First-principles data

When Sr on Hf's site next to interstitial Cu in monoclinic HfO2 in P21/c (charge 0, spin 1/2, about C1 symmetry, nucleus: Cu with 4 O at 1.90 to 1.93 Å and 2 Hf at 2.55 Å, part of the defect and with the most spin) is calculated with HSE06 (remark: transition-metal guests' couplings missed their lab check; much of the isotropic part may be the PAW potential's error; the orbital term is left out, and may be large), the ⁶³Cu A-tensor eigenvalue with the smallest absolute value is -122 MHz, the ⁶³Cu principal hyperfine coupling constant (intermediate in magnitude) is -124 MHz, the ⁶³Cu hyperfine A-tensor eigenvalue with the largest absolute value is -889 MHz and the core-shell contribution to the ⁶³Cu isotropic HFCC is -191 MHz. When a defect pair of sodium replacing magnesium and nitrogen replacing oxygen (NaMg–NO) in MgO in Fm-3m (charge 0, spin 1, about C2v symmetry, nucleus: Mg with 5 O at 1.99 to 2.09 Å and 1 N at 2.19 Å, 2.19 Å from the atom with the most spin) is calculated with r²SCAN on HSE06 geometries, the ²⁵Mg quadrupolar coupling constant C_Q is 1.73 MHz and the net unpaired spin inside the atomic Voronoi polyhedron is 0.025 electrons. We ran r2SCAN on an In atom (with a share of the trapped electrons; neighbours O at 2.20, 2.22, 2.23 and 2.25 Å; nearest metal In at 2.91 Å; 1.82 Å from the defect) at an O vacancy with one H 2.5 Å away (charge -1; as H on metal; the missing O was bonded to 2 In, 1 Ga and 1 Zn; the metals nearest to the vacant site are In at 1.8 Å, In at 1.9 Å, In at 2.7 Å, In at 3.3 Å and Ga at 3.6 Å) in amorphous 5:1:3 indium-gallium-zinc oxide (remark: a learned potential made the glass; it may ionize in a larger cell; metals trap two of the electrons, and in HSE06 such forms are almost never as stable as charge +1) and found that its sphere-projected s population difference for the same atom (defective minus defect-free) is 0.11. When the band of the bend of CH bonded to two C and Ru (mixed with the C-C stretch of CH bonded to two C and Ru; the 4th highest in wavenumber of 5 such; 2 modes per cell) at the reacting site before the step O-Ru(C5H5)* + HCOOH → O-Ru(O2CH)* + CpH (earlier: RuCp2 binds at O-H and loses Cp as CpH) on alpha-cristobalite SiO₂ (101) surface carrying 4.9 × 10¹⁴ single silanols/cm² (cell area 1.6 nm²) is calculated with rev-vdW-DF2 (remark: such values missed their lab check in r2SCAN+rVV10), the intensity-weighted band center in the harmonic approximation is 968 1/cm. We ran transition-state theory on rev-vdW-DF2//r²SCAN+rVV10 on the reaction H2O → OH* + H* (dissociative adsorption) on uncovered Pd(111) surface (1.05 nm² surface cell) (remark: r2SCAN+rVV10 missed its lab check on barriers; its electronic state is in doubt) and found that its common logarithm of the barrier-crossing frequency per free site, in s⁻¹, from the gas at 1 Torr and 100 °C is -4.9, its common logarithm of the barrier-crossing frequency per free site, in s⁻¹, from the gas at 1 Torr and 200 °C is -3.3, its common logarithm of the barrier-crossing frequency per free site, in s⁻¹, from the gas at 1 Torr and 300 °C is -2.2, its common logarithm of the barrier-crossing frequency per free site, in s⁻¹, from the gas at 1 Torr and 400 °C is -1.4, its log10 of the rate constant in s⁻¹ from the adsorbed state at 100 °C is -0.2 and its log10 of the rate constant in s⁻¹ from the adsorbed state at 200 °C is 2.3. We ran r²SCAN+rVV10 on the reaction Al* + 3 F* + Htfac(g) → AlF2(tfac)(g) + HF(g) (tfac = trifluoroacetylacetonate) at the added Al atom (originally bonded to 5 F) on alpha-AlF₃ (01-12) slab with one surplus AlF₃ formula unit on the surface (1.92 nm² surface cell) (remark: this method missed its lab check on which materials etch) and found that its net reaction energy per atom removed is 2.47 eV. We ran PBEsol on a 3-atom Ta cluster on TiN(111) capped by 1 ML NH occupying the N sites of the following layer (most stable structure found, including reactions with the surface) (remark: the same calculation in r2SCAN+rVV10 missed its lab check; it reacts with the surface, and a lower structure may well be missing; an idealized termination) and found that its energy released per atom when isolated adatoms aggregate into the cluster (positive if exothermic) is 0.21 eV and its formation energy per atom relative to the bulk metal is -0.09 eV. We ran CCSD(T)//ωB97X-D3(BJ) on Ru(NH₂)Cl₃ + NH₃ → Ru(NH₂)₂Cl₂ + HCl (gas-phase protonolysis) (remark: the same calculation in ωB97M-V missed its lab check on activation energies; the saddle lies below the separated products; its basis overbinds saddles with such heavy atoms, so the barrier is probably too low) and found that its activation enthalpy ΔH‡ at 298 K for the singlet pathway from isolated reactants is 1.9 kJ/mol. We ran RPBE//rev-vdW-DF2 on the reaction TiF4(g) + 4 SiH3CH3(g) → TiSi2(s) + 2 SiF2(g) + 4 H2(g) + 4 CH4(g) (remark: this method missed its lab check, putting depositions too far uphill) and found that its ZPE-uncorrected reaction energy (electronic energies only) is 1.06 eV, its Δ_rG at 200 °C, p_i = 1 bar for every gas is -1.61 eV, its Δ_rG at 300 °C, p_i = 1 bar for every gas is -2.15 eV and its Δ_rG at 400 °C, p_i = 1 bar for every gas is -2.70 eV. We ran PBE0-D3(BJ)/SMD//B3LYP-D4 on the H₂O + Si(OH)₃(CH₂SiF₃) reaction yielding Si(OH)₃(CH₃) + SiF₃(OH) in water (1 M undissociated species in pure water, implicit solvent only) (remark: checked against only a few measurements) and found that its change in Gibbs energy on reaction at 25 °C is -78.6 kJ/mol. We ran r2SCAN on an O atom (bonded to 1 In and 3 Zn; 3.14 Å from the defect) at an O vacancy holding one H (charge -1; as H on metal; the missing O was bonded to 3 Zn; nearest metals Zn at 1.7 Å, Zn at 1.7 Å, Zn at 2.8 Å, Zn at 3.1 Å and In at 3.1 Å) in amorphous In-Zn oxide (In:Zn = 1:2) (remark: such values missed their lab check; a learned potential made the glass; it may ionize in a larger cell; metals trap two of the electrons, and in HSE06 such forms are almost never as stable as charge +1; includes a lasting rearrangement of the glass) and found that its electric quadrupole coupling constant C_Q of the O-17 nucleus is 1.78 MHz and its quadrupolar asymmetry is 0.15. When Si at the Σ9 (114)[1-10] symmetric tilt grain boundary in fcc Ir (taking the place of iridium atoms, 3.19 solute atoms per square nanometre) is calculated with LAK + Landauer transport (remark: the same calculation in r2SCAN missed its lab check on pure metals' clean boundaries; a lower structure may exist; may not be converged), the solute-induced increase in specific grain boundary resistance is 0.090 fΩ m², the Sharvin-corrected specific resistance is 0.660 fΩ m², the mean electron reflection probability is 57.1 % and the Landauer conductance per unit area is 0.8659 ×10¹⁵ S/m². When the dissociation of adsorbed CH₃CH₂I into C₂H₅* and I* on Ru(0001) bearing 1.3 2,3-dimethyl-1,3-butadiene per nm² (1.59 nm² cell, dmbd: 2,3-dimethylbutadiene) is calculated with rev-vdW-DF2 (remark: this method missed its lab check on clean surfaces' barriers; any barrier to entering the layer is left out; further bonds break past the saddle), the E_TS relative to the gas-phase reactant is -1.12 eV. We ran transition-state theory on r²SCAN+rVV10 on the reaction Ti-O + CH3OH → Ti-OCH3 + H-O of one molecule with one Ti-O bond in TiO₂ (amorphous) (for one 1.93 Å Ti–O bond selected for low product energy, attacked Ti coordinated by 5 O, leaving O by 2 Ti, Ti–O–Ti angle 155°) (remark: not checked against measurements; a learned potential made the glass; other bonds change too; the attacked bond doesn't fully break; no tunnelling or back reaction) and found that its lg A at 25 °C (prefactor A in s⁻¹, incl. ZPVE contribution) is 14.9, its lg A at 400 °C (prefactor A in s⁻¹, incl. ZPVE contribution) is 13.8 and its lg A at 900 °C (prefactor A in s⁻¹, incl. ZPVE contribution) is 13.4. When PF₃ adsorbed on (110)-oriented, Al/Rh-terminated RhAl after predeposition of 11.9 Al atoms per nm² (surface cell area 1.01 nm²) is calculated with optB88-vdW//rev-vdW-DF2 (remark: the same calculation in rev-vdW-DF2 missed its lab check on clean surfaces), the E_ads (negative if bound) is -0.34 eV and the shift in adsorption energy vs. the clean surface (positive if weaker) is 1.36 eV. When a defect pair of nitrogen replacing oxygen and hafnium replacing aluminum (NO–HfAl) in rhombohedral LaAlO₃ (charge +2, atom: Hf with 5 O at 2.01 to 2.03 Å and 1 N at 2.13 Å, part of the defect) is calculated with HSE06 ΔSCF on r²SCAN geometries (remark: such values missed their lab check, which had only other elements; the frozen core may make Hf's shifts 10 to 20% too large), the Hf 4f BE shift referenced to the hafnium-on-aluminum defect with charge +1 is 0.23 eV. When a Si dangling-bond site (backing atoms Si, Si, O) with incorporated hydrogen in the vicinity of the interface of HfSiO₄ with (001)-oriented Si (interface 1 (HfSiO₄ on the upper Si(001) face), 0.7 Å into the Si) is calculated with HSE06 (remark: one site in one model; a lower structure may be missing; this method missed its lab check), the energy released on binding a free H atom, with the defect in charge state 0 both before and after is 3.54 eV, the energy gained on binding a free hydrogen atom when the Fermi level lies at the valence band maximum of silicon is 3.18 eV, the binding energy referenced to a single H atom in vacuum (Fermi level midway between the Si VBM and CBM, positive for exothermic binding) is 3.54 eV and the energy required to remove H as a free atom with E_F at the bottom of the Si conduction band is 3.47 eV. When W on In's site in InGaZnO4 in P2/m (Ga and Zn ordered in rows, charge +2, spin 1/2, on the In site with 6 O at a mean 2.19 Å, about Ci symmetry, nucleus: O with 1 W at 2.01 Å, 1 Zn at 2.06 Å and 2 In at 2.22 to 2.24 Å, 2.01 Å from the atom with the most spin, mean of 2 alike) is calculated with r²SCAN on HSE06 geometries (remark: sensitive to the k-mesh), the ¹⁷O quadrupolar coupling constant C_Q is -0.82 MHz and the net unpaired spin inside the atomic Voronoi polyhedron is 0.041 electrons. When an In atom (neighbours O at 2.08, 2.09, 2.13 and 2.17 Å; H at 2.24 Å; nearest metal Zn at 3.12 Å; 2.11 Å from the defect) at an O vacancy with one H 2.3 Å away (charge 0; as H on metal; the missing O was bonded to 3 In; the metals nearest to the vacant site are In at 1.9 Å, In at 2.1 Å, In at 2.2 Å, In at 2.9 Å and In at 3.3 Å) in non-crystalline In-Zn oxide of metal composition In:Zn = 5:1 is calculated with LAK on r²SCAN geometries (remark: a learned potential made the glass; it may ionize in a larger cell; this form is never the stable one in HSE06), the s-orbital spin population in the atom's PAW sphere is 0.038 electrons, the on-site p spin magnetisation within the PAW radius is 0.040 electrons and the d-orbital spin population in the atom's PAW sphere is 0.009 electrons. We ran r²SCAN on r²SCAN+rVV10 geometries on one H2 molecule in silicon-rich hydrogenated amorphous silicon nitride (SiN:H) with 13% H (modelled as Si52N56H16) (at one cell's lowest site, centred 2.73 Å from the nearest atom of the undisturbed glass, closest contact H to H 2.65 Å) (remark: not checked against measurements; the glass is a bond-switching model) and found that its dissolution energy (referenced to the free gas, negative if favorable) is -0.04 eV. When a parallel bilayer of H-WTe2 on GaS sliding from AbbA BcB to AbbA CaC stacking (sites labeled bottom to top, uppercase for anions and lowercase for cations, strained to the same lattice parameter) is calculated with optB86b-vdW (remark: not checked against measurements), the lattice constant is 3.559 angstrom, the change in the electrostatic potential offset (upper vacuum plateau minus lower) is 64.4 mV and the magnitude of ΔP_2D/2 on switching (out-of-plane dipole per unit area) is 0.285 pC/m. When the bound F–vacancy pair, with the vacancy on the C site, in NbC in Fm-3m (fluorine with 6 Nb and 12 C in its coordination shell) is calculated with r²SCAN+rVV10 on rescaled r²SCAN geometries (remark: not checked against measurements), the interstitial F–vacancy binding energy without zero-point correction (positive = attractive) is 4.20 eV and the E_b(F–vacancy) for interstitial F (positive = bound, incl. r²SCAN ZPE) is 4.21 eV. We ran PBEsol on HSE06 geometries on manganese replacing aluminum (MnAl) in sapphire (Al₂O₃) (charge -1, spin 5/2, about C3 symmetry, nucleus: O with 3 Al at 1.81 to 1.93 Å and 1 Mn at 2.21 Å, 2.21 Å from the atom with the most spin, mean of 3 alike) and found that its ¹⁷O hyperfine coupling (A_xx + A_yy + A_zz)/3 is -9.46 MHz, its ¹⁷O anisotropic HFCC A_aniso (A∥ = A_iso + 2A_aniso) is -1.81 MHz, its ¹⁷O quadrupolar coupling constant C_Q is 2.43 MHz and its net unpaired spin inside the atomic Voronoi polyhedron is 0.063 electrons. We ran ωB97M-V//ωB97X-D3(BJ) on the gas-phase dissociative electron attachment e⁻ + Zr(NHMe)(NMe2)3 → Zr(NHMe)(NMe2)2 + NMe2⁻ (remark: not checked against measurements) and found that its thermodynamic energy threshold E_thr at 0 K is 3.29 eV. We ran r²SCAN+rVV10 on In/Cl/Si(100)-(2×1) (single In adatom, one Cl per dimer atom) (remark: this method missed its lab check on barriers; may depend on the cell and k-mesh) and found that its adatom migration barrier for hopping in the most favourable direction is 0.346 eV and its activation energy for surface diffusion by hopping, second-lowest-barrier direction is 0.385 eV. We ran HSE06 on r²SCAN geometries on an O atom (bonded to 1 In and 2 Ga; 2.80 Å from the defect) at an O vacancy with one H 4.3 Å away (charge -1; as H on metal; the missing O was bonded to 1 In and 2 Ga; the metals nearest to the vacant site are Ga at 1.6 Å, Ga at 1.7 Å, In at 1.8 Å, Ga at 2.7 Å and Ga at 4.2 Å) in amorphous In-Ga oxide (In:Ga = 1:1) (remark: such values missed their lab check; a learned potential made the glass; metals trap two of the electrons, and in HSE06 such forms are almost never as stable as charge +1) and found that its electric quadrupole coupling constant C_Q of the O-17 nucleus is 5.21 MHz. When an excess fluorine atom in a-Ta₅₀Si₂₀N₃₀ (not ZPE-corrected, mean across cells) is calculated with r2SCAN (remark: not checked against measurements; for H in metallic glasses such barriers are mostly above the measured ones; a learned potential made the glass), the activation energy for permeation per atom relative to F₂ gas is -0.92 eV. When the etch step (*NH)(*O)Si(OH)2 + H2O(g) + H2O(g) → (*NH)Si(OH)3 + *OH + H2O(g) (H2O breaking the Si-O back bond, with a second H2O as the proton's relay; once the site has reacted with 1 H2O) on a-Si₂N₂O (1.7 NH₂ nm⁻², 3.4 OH nm⁻², 3.4 NH nm⁻²) (reaction site: Si, initial bonds to O: 1.62, 1.63 and 1.66 Å, to N: 1.71 Å, bond broken: 1.66 Å, cell area: 1.18 nm²) is calculated with RPBE//r²SCAN+rVV10 (remark: not checked against measurements; one patch of a glass that a learned potential made; one site of one small amorphous model; the surface is metastable, as it has a lower form), the pre-reaction coadsorption energy of the two molecules (negative values indicate binding) is -0.71 eV and the ΔE on going from isolated reactants to isolated products at the preferred site among those tested is -0.25 eV. We ran r²SCAN+rVV10 on isolated Cs atom on defective free-standing ML 1T-ZrS₂ (one V_S, upper S sublayer) (remark: not checked against measurements) and found that its energy barrier for penetration through the sheet from above, measured from the landing site is 5.41 eV and its permeation barrier through the sheet from the lower side, relative to the adsorption site where the atom lands is 5.46 eV. We ran HSE06 on an O vacancy in amorphous In-Sn oxide (In:Sn = 9:1) (mean over sites, Fermi level at the conduction band minimum, against ½O2) (remark: a learned potential made the glass; not checked against measurements; some of its traps are shallow in r2SCAN, and may ionise in a larger cell; at some sites another trap is over 1 eV lower) and found that its E_f (q = 0) is 3.59 eV. We ran PBEsol with a finer k-mesh on r²SCAN+rVV10 geometries on (001)-oriented polar orthorhombic Hf₀.₅Zr₀.₅O₂ (space group Pca2_1) between short-circuited (110)-oriented molybdenum electrodes (abrupt single-domain model, ordered alloy of 8 cation layers, bcc Mo coherently strained to the film, cubic fluorite as the polarization reference, full Sc substitution of the terminal cations and 1/2 O vacancies per terminal cation at the top interface, polarized upward) (remark: the same calculation in HSE06 missed its lab check; the film became distorted at an interface) and found that its electron SBH at the interface on the tail side of the polarization vector is 1.28 eV, its Schottky barrier for electrons Φ_Bn (P toward the contact) is 0.64 eV, its Φ_p (P pointing away from the interface) is 2.75 eV and its Φ_p (P pointing toward the interface) is 3.38 eV. We ran rev-vdW-DF2 on adsorbed AlH(CH₃)₂ on the aluminum-terminated (001) surface of θ-phase CuAl₂ precovered by 9.6 chlorine atoms per square nanometer (surface cell area 1.46 nm²) (remark: the surface itself rearranges; the layer rearranges into a higher form than its reference, and a lower one may exist; the layer has a lower arrangement that the search missed; may include a further rebuilding of the surface) and found that its q_ads (Bader) is 0.07 e, its Δφ on adsorption is -0.25 eV and its maximum harmonic vibrational wavenumber of the adsorbate is 3050 1/cm.